First-principles data

DD-r2SCAN predicts that the (Sn_Hf + Sn_Hf) complex in monoclinic HfO2 [P2_1/c] (charge-state-specific ground-state geometry) (remark: the supercell may bias an open shell's anisotropy; not checked against measurements) has a lowest diagonal component of the elastic dipole tensor in its principal axes, for charge state +1 and a Fermi level at the valence band edge (positive if it swells the crystal) of -5.2 eV, an intermediate principal value of the elastic dipole tensor (positive = expansive) for charge state +1, Fermi level at the VBM of 1.9 eV and a largest principal value of the elastic dipole tensor in charge state +1 with the Fermi level at the VBM (positive for lattice expansion) of 5.3 eV.